| Formula | Symmetry | Case | Functional | Remark | Energy of substitution [eV] |
|---|---|---|---|---|---|
| Fr2ThAt6 | Fm-3m | point defect Cl_At, 1-in-24 replacement | PET-MAD-S 1.6 (machine-learned potential) | - | -1.24 |
| chalcopyrite AgAlTe2 | - | point defect Ru_Ag, 1-in-8 replacement | r2SCAN+rVV10 | - | 2.20 |
| SrLaTi2O6 | Pmn21 | point defect C_O (site 3 of 4), 1-in-24 replacement | MACE-MPA-0 (machine-learned potential) | - | 6.18 |
| NbAu2 | P6/mmm | point defect Sn_Nb, 1-in-9 replacement | DFT-PBEsol | doubtful | 1.25 |
| ordered In0.5Al0.5Se | I4/mcm | point defect Cl_Se, 1-in-16 replacement | DFT-HSE06 | doubtful: it includes the strain energy of another functional's geometry | -0.37 |
| SrGa2O4 | Ama2 | point defect F_O (site 1 of 3), 1-in-24 replacement | DFT-PBEsol | - | 0.94 |
| Ga6N2PAs3 | P1 | O substituting for N (site 2 of 2), 1 in 4 | DFT-PBEsol | - | -1.94 |
| CaLaAuSn | F-43m | point defect Sb_Sn, 1-in-8 replacement | DFT-r2SCAN | doubtful | -0.81 |
| chalcopyrite CuInS2 | - | point defect Li_Cu, 1-in-8 replacement | r2SCAN+D3(BJ) | - | -2.01 |
| Ir3PtCu4 | C2/m | point defect Au_Cu (next to 6 Cu and 6 Ir), 1-in-16 replacement | PET-OMat-S (machine-learned potential) | - | 0.23 |
| ScAgSnS4 | Imma | point defect Se_S (next to 1 Ag, 1 Sc and 2 Sn), 1-in-16 replacement | r2SCAN+SOC | doubtful: it includes the strain energy of another functional's geometry | 0.24 |
| ordered GaSe0.75S0.25 | Pmc21 | point defect Br_Se (site 3 of 3), 1-in-12 replacement | rVV10 | - | 0.64 |